Computed values

Compound & Symmetry & System & Functional & Remark & Result \\
\hline
zinc-blende gallium antimonide & #216 & defect pair of silicon on the antimony site and antisite gallium on the antimony sublattice & hybrid DFT (HSE06) & Ga_Sb(0) may not be converged & E$_{bind}$ (Fermi level at the valence band maximum, positive means attraction) 0.03 eV; E$_{bind}$ (neutral defects, positive means attraction) 0.03 eV \\
CaYCuSe$_2$S(001) & #63 & outermost layer a half-occupied layer of CaCuS, subsurface Se & DFT (r2SCAN) & - & displacement of surface calcium atoms away from the middle of the slab -0.70 Å; displacement of surface sulfur atoms away from the middle of the slab -0.02 Å; displacement of surface copper atoms away from the middle of the slab -0.30 Å \\
Pu(IO$_3$)$_4$(110) & #86 & outermost layer O, subsurface I$_2$O$_2$, from the bulk band edges & hybrid DFT (HSE06) & - & VBM depth below vacuum 8.97 eV \\
potassium hexafluorohafnate(110) & #225 & outermost layer 2 F, subsurface K$_2$HfF$_2$, from the bulk band edges & hybrid DFT (HSE06) & - & electron affinity 1.13 eV \\
Mg$_2$Cd$_3$TeS$_4$ & #119 & magnesium vacancy & r2SCAN+rVV10 with HSE06 band edges & further charges may be stable & (-/2-) charge transition level above the VBM 0.54 eV; (-/2-) charge transition level below the CBM 1.23 eV \\
post-perovskite MgGeO3 & Cmcm & Al on Mg's site & r2SCAN with HSE06 band edges & - & (+/0) charge transition level above the VBM 4.72 eV; (+/0) charge transition level below the CBM 0.01 eV \\
ScPtGe(100) & #62 & outermost layer a half-occupied layer of Sc, subsurface PtGe & DFT (r2SCAN) & - & displacement of surface scandium atoms away from the middle of the slab -0.42 Å \\
bixbyite indium(III) oxide & - & bromine on the oxygen site & r2SCAN with HSE06 band edges & further charges may be stable & (+/0) charge transition level below the CBM 0.03 eV \\
Sc$_4$C$_3$ & #220 & carbon vacancy & r2SCAN with HSE06 band edges & further charges may be stable & unpaired-electron count n$_{unp}$ at a net charge of +2 0.00; unpaired-electron count n$_{unp}$ at a net charge of +1 1; unpaired-electron count n$_{unp}$ at a net charge of 0 0.00 \\
Ba3Ga4Si2 & C2/m & (20-1) surface, ending in Ga over Ga & DFT (r2SCAN) & - & vacuum work function 3.32 eV \\
ZnIn$_2$SnO$_6$(11-20) & #146 & outermost layer O, subsurface O and O, from the bulk band edges & DFT (r2SCAN) & - & VBM depth below vacuum 7.38 eV \\
thallium formate & #52 & hydrogen vacancy & hybrid DFT (HSE06) & - & (+/0) charge transition level above the VBM 2.79 eV; (+/0) charge transition level below the CBM 1.62 eV; (0/-) charge transition level above the VBM 3.19 eV; (0/-) charge transition level below the CBM 1.22 eV \\